Simulation summary

Task: estimate the DFT-r2SCAN result for the (001) lithium gallate surface (space group No. 141) (slab thickness = 8.5 Å) (remark: doubtful: it includes the strain energy of another functional's geometry).
Answer: surface energy 1.24 J/m2

Q: What does SevenNet-0 (machine-learned potential) give for the (010) surface of Ta2O5 (space group Cmmm) (19.7 Å film)?
A: The surface energy is 0.61 J/m2.

Task: estimate the DFT-PBE result for the (11-20) dicalcium nitride surface (space group No. 166) (slab thickness = 3.6 Å).
Answer: surface energy 0.60 J/m2

Q: What does DFT-r2SCAN give for the (100) surface of InAl4P3As2 (space group Imm2) (6.0 Å film) (remark: doubtful: it includes the strain energy of another functional's geometry)?
A: The surface energy is 0.95 J/m2.

Q: What does DFT-r2SCAN give for the (001) AgCu surface (space group No. 12) (slab thickness = 4.3 Å)?
A: The surface energy is 1.19 J/m2.

Q: What does DFT-PBE give for the (111) face-centered cubic tin surface (slab thickness = 13.9 Å)?
A: The surface energy is 0.28 J/m2.
When Sn (I41/amd) is measured, the mean surface energy is 0.685 J/m² (at the melting point).

Q: What does PET-OMat-S (machine-learned potential) give for the (100) Zn$_5$S$_4$Te surface (space group No. 119) (slab thickness = 5.8 Å)?
A: The surface energy is 0.36 J/m2.

Task: estimate the PET-OMat-S (machine-learned potential) result for the (110) WGeSi surface (space group No. 107) (slab thickness = 9.3 Å).
Answer: surface energy 1.72 J/m2

Task: estimate the PET-OMat-S (machine-learned potential) result for the (110) aluminum arsenide surface (slab thickness = 10.1 Å).
Answer: surface energy 0.71 J/m2

Task: estimate the RPBE result for the (110) surface of ZrSiO4 (space group I41/amd) (7.0 Å film).
Answer: surface energy 1.03 J/m2

Task: estimate the DFT-PBE result for the (010) WMo surface (space group No. 74) (slab thickness = 4.4 Å) (remark: doubtful: it includes the strain energy of another functional's geometry).
Answer: surface energy 2.99 J/m2

Q: What does SCAN give for the (001) ZrPtSi surface (space group No. 62) (slab thickness = 18.8 Å) (remark: doubtful: it includes the strain energy of another functional's geometry)?
A: The surface energy is 2.54 J/m2.

Task: estimate the PBE+D3 result for the (0001) lutetium oxide surface (space group No. 164) (slab thickness = 16.9 Å) (remark: doubtful: it includes the strain energy of another functional's geometry).
Answer: surface energy 0.89 J/m2

Task: estimate the DFT-r2SCAN result for the (111) cubic silver oxide surface (space group No. 224) (slab thickness = 8.1 Å).
Answer: surface energy 0.66 J/m2

Q: What does DFT-PBE give for the (110) cubic strontium fluoride surface (slab thickness = 10.2 Å) (remark: doubtful: it includes the strain energy of another functional's geometry)?
A: The surface energy is 0.53 J/m2.
In experiments on SrF2 (fluorite, Fm-3m), the surface energy is 0.356 J/m² (controlled cleavage).

Q: What does DFT (LDA) give for the (10-10) surface of Zn3Si2GeN6 (space group P31m) (9.4 Å film) (remark: doubtful: it includes the strain energy of another functional's geometry)?
A: The surface energy is 1.41 J/m2.